| formula | space group | system | method | remark | result |
|---|---|---|---|---|---|
| Co2 Pu1 | Fd-3m | - | PET-OMat-S (machine-learned potential) | doubtful: the cell is unstable against strain in DFT | K0 84 GPa |
| Ca1 La2 O4 | Fd-3m | - | r²SCAN | - | calculated band gap Eg 4.3 eV |
| Ag1 Ba2 O6 Sb1 | I4/m | +2.4% axial strain in the [001] direction | r²SCAN | doubtful | effective mass of electrons 2.08 mₑ |
| Cd1 Hg1 Mg4 Se8 Sn2 | Pm | using the Mg4CdHgZn2Se8 cell parameters | r²SCAN | - | nearest-neighbor distance averaged over all atoms 2.575 Å; ⟨dNN⟩ (Sn site, 4-fold coordination) 2.801 Å |
| Co2 Fe1 Si1 | Fm-3m | - | r²SCAN | - | K0 226 GPa |
| Hf1 Se8 V2 Zr1 | P2/m | under 3 GPa pressure | rev-vdW-DF2 | - | density of states within about 0.4 eV of the Fermi energy 0.513 states/eV per atom; spin polarisation of the electronic states near the Fermi level 47.89 %; largest local magnetic moment (spin contribution) 1.147 μB |
| Ag1 Cd1 Cr4 Se8 | F-43m | - | GGA-PBEsol | - | net spin moment 0.8 Bohr magnetons per atom |
| B5 Ga1 N4 P2 | P-6m2 | - | rev-vdW-DF2 | - | reciprocal of the direction-averaged inverse hole effective mass 0.542 mₑ |
| alpha-CaF2 | - | biaxial ε∥ = +1.5%, (110) plane | MACE-MPA-0 (machine-learned potential) | - | energy relative to the unstrained structure 2.240 meV atom⁻¹; average in-plane stress (tensile positive) 1.668 GPa |
| Cu7 O12 Sc1 | Im-3 | - | r²SCAN | - | cell parameter a 7.190 Å; D_calc 6.092 g/cm³; nearest-neighbor distance averaged over all atoms 1.909 Å; shortest bond length from O to its first coordination sphere 1.865 Å; longest center-to-vertex distance in the O coordination polyhedron 1.928 Å |
| Cu1 In1 Ir1 Ta1 | F-43m | - | optPBE-vdW | - | C11 183.5 GPa; C12 185.1 GPa; C44 80.43 GPa |
| Br1 Ga1 I2 | P-1 | under 4 GPa pressure | evGW@r2SCAN | - | calculated direct band gap 3.936 eV |
| Cu2 Ti1 Zn1 | P4/mmm | - | SCAN | - | density of states within about 0.2 eV of the Fermi energy 0.802 states/eV per atom; ⟨vF⟩ 4.267 10⁵ m/s |
| Pt1 Sc1 Si1 | I4_1md | - | r²SCAN | - | calculated band gap Eg 0.0 eV |
| Mo3Au | Pm-3n | - | LAK | - | volume 16 Å3/atom |
| Al1 Cu4 Ni2 | R3m | - | r²SCAN | - | net spin moment 0.1 Bohr magnetons per atom |